LiNbO<sub>2</sub> (lithium niobite) (P6<sub>3</sub>/mmc, #194) by PBEsol → formation energy from the elements -2.51 eV per atom
La2Co4AsP3 (Amm2) by r²SCAN → formation energy from the elements -0.96 eV per atom
BaPt<sub>3</sub>Si<sub>2</sub> (P6/mmm, #191) by PET-OMat-S (machine-learned potential) → formation energy from the elements -0.77 eV per atom
W<sub>2</sub>NiAl<sub>3</sub> (R-3m, #166) by r²SCAN → cell volume per atom 13.6 Å3/atom
InGaSe3 (Cc) by r²SCAN → cell volume per atom 27.7 Å3/atom
B19 WIr by PBEsol → lowest optical-branch frequency at the BZ center (negative for an imaginary mode) 101.1 cm^-1
Pb<sub>3</sub>CdTe<sub>4</sub> (P4/mmm, #123) by GFN1-xTB (tight binding) → lowest optical-branch frequency at the BZ center (negative for an imaginary mode) 25.95 cm^-1
Au<sub>3</sub>ZnGa<sub>2</sub> (P4/mmm, #123) by HSE12s → density of states within about 0.2 eV of the Fermi energy 0.246 states/eV per atom
VIrMn (P63/mmc) by PBEsol → C<sub>33</sub> 617.4 GPa, C<sub>44</sub> 125.2 GPa, ν<sub>VRH</sub> 0.299, v<sub>L</sub> (polycrystal) 6.032 km/s, transverse sound velocity v<sub>t</sub> of the polycrystalline aggregate 3.231 km/s, Debye characteristic temperature from elastic data 464.8 K
LaCo2Sn2B (P4/mmm) by PET-OMat-S (machine-learned potential) → C<sub>44</sub> 46.20 GPa, ν<sub>VRH</sub> 0.308, v<sub>L</sub> (polycrystal) 4.534 km/s, transverse sound velocity v<sub>t</sub> of the polycrystalline aggregate 2.389 km/s, Debye characteristic temperature from elastic data 305.5 K
CSi<sub>3</sub> (P2/m, #10) by GFN1-xTB (tight binding) (remark: doubtful: it relaxed to a cell whose proportions differ from the given one's by over 8%) → cell volume per atom 15.0 Å3/atom
Be<sub>2</sub>SnGeSb<sub>2</sub>As<sub>2</sub> (C2, #5) by HISS → calculated direct band gap 1.082 eV, hole conductivity effective mass (directional harmonic mean) 0.163 mₑ
GaInNAs (Pmn2<sub>1</sub>, #31), (001)-plane biaxial strain: -1% by MS1 → density of states within about 0.2 eV of the Fermi energy 0.022 states/eV per atom, strain energy 1.552 meV per atom, mean in-plane normal stress in the tension-positive convention -1.283 GPa
Ag<sub>3</sub>BiTe<sub>4</sub> (I-42m, #121) by r²SCAN → theoretical density 6.374 g/cm³, avg. NN distance r<sub>NN</sub> 2.782 Å, lattice parameter a 6.495 Å, c 12.88 Å, average Te-site bond length (4 nearest neighbors) 2.807 Å
NbTi<sub>2</sub>Mo (Fm-3m, #225) by PBEsol → density of states within about 0.2 eV of the Fermi energy 1.797 states/eV per atom, Fermi velocity averaged over the Fermi surface 4.003 10⁵ m/s, Drude plasma energy ħω_p averaged over directions 7.872 eV, mean ρ<sub>0</sub> × λ over crystal directions 3.891 10⁻¹⁶ Ω m²
MgCd<sub>3</sub>Se<sub>2</sub>Te<sub>2</sub> (Amm2, #38) by PBEsol (remark: doubtful) → mean high-frequency relative permittivity 7.569, zero-frequency electronic refractive index (directional average) 2.751
InGaSSe (P3m1), +1.5% biaxial strain in the (0001) plane, other dimensions held by rev-vdW-DF2 → strain energy 2.837 meV per atom, mean in-plane normal stress in the tension-positive convention 1.341 GPa
Cu<sub>2</sub>MoBr<sub>6</sub> (R-3, #148), (0001)-plane biaxial strain: +1.2% by r²SCAN+D3(BJ) → density of states within about 0.2 eV of the Fermi energy 0.591 states/eV per atom, spin polarization P close to the Fermi level 98.76 %, largest single-site spin moment (m<sub>max</sub>) 1.994 Bohr magnetons, strain energy 1.524 meV per atom, mean in-plane normal stress in the tension-positive convention 0.732 GPa
VMo<sub>5</sub>Al<sub>2</sub> (P-4m2, #115) by SevenNet-0 (machine-learned potential) → cell volume per atom 15.2 Å3/atom
ZnSc<sub>2</sub>HfO<sub>6</sub> (R-3, #148) by TM → formation energy from the elements -3.06 eV per atom
Hg4Se3S (Amm2), -4.5% uniaxial strain along [010] by r²SCAN (remark: without LO-TO splitting) → highest-frequency Γ mode without LO–TO splitting 233 cm^-1
CsK<sub>2</sub>InCl<sub>4</sub> (P2/m, #10) by PBEsol → lowest optical-branch frequency at the BZ center (negative for an imaginary mode) 15.89 cm^-1, mean high-frequency relative permittivity 2.949, zero-frequency electronic refractive index (directional average) 1.717
ScInSe<sub>2</sub> (P6<sub>3</sub>/mmc, #194), (0001) in-plane biaxial strain of +2%, no out-of-plane cell relaxation by PET-OMat-S (machine-learned potential) (remark: without LO-TO splitting) → highest-frequency Γ mode without LO–TO splitting 266 cm^-1
MgBe<sub>2</sub>ZnS<sub>4</sub> (P-42m, #111), (001) in-plane biaxial strain of +2%, no out-of-plane cell relaxation by PBEsol (remark: without LO-TO splitting) → highest-frequency Γ mode without LO–TO splitting 533 cm^-1
VHf<sub>2</sub>S<sub>3</sub>Se<sub>3</sub> (P3m1, #156) by PBEsol+DMFT → maximum long-time d-shell magnetic moment in the paramagnetic phase 1.000 Bohr magnetons, max. instantaneous d moment 2.001 Bohr magnetons, quasi-particle mass in units of the bare band mass 1.971
Sr2BiTaO6 (R-3) by PBEsol → calculated band gap E<sub>g</sub> 2.35 eV
Ca<sub>4</sub>Mg<sub>4</sub>SnGe<sub>3</sub> (I4mm, #107) by MACE-MPA-0 (machine-learned potential) → formation energy from the elements -0.54 eV per atom
Li<sub>2</sub>ReBr<sub>2</sub>Cl<sub>4</sub> (P-1, #2) by rVV10 (remark: not the ground state) → Hill shear modulus 9.81 GPa, aggregate Young's modulus Y (VRH) 25.19 GPa, maximum phonon frequency at Γ (simulation cell) 309.9 cm^-1, largest single-site spin moment (m<sub>max</sub>) 2.009 Bohr magnetons, ΔE<sub>mix</sub> vs. R-3 Li<sub>2</sub>ReCl<sub>6</sub> and R-3 Li<sub>2</sub>ReBr<sub>6</sub> 3.004 meV per atom, ν<sub>VRH</sub> 0.284
Ge<sub>5</sub>Si<sub>2</sub>C (Cmm2, #35), under an applied pressure of 16 GPa by LDA → cell volume per atom 16.0 Å3/atom
Ca<sub>2</sub>SnTe<sub>3</sub> (P-3m1, #164) by PBEsol → lowest optical-branch frequency at the BZ center (negative for an imaginary mode) 60.59 cm^-1
Ba<sub>6</sub>SSe<sub>3</sub>Te<sub>2</sub> (C2/m, #12) by r²SCAN → cell volume per atom 38.5 Å3/atom
Ga<sub>5</sub>P<sub>4</sub>Sb (Imm2, #44) by PET-MAD-S 1.6 (machine-learned potential) → formation energy from the elements -0.43 eV per atom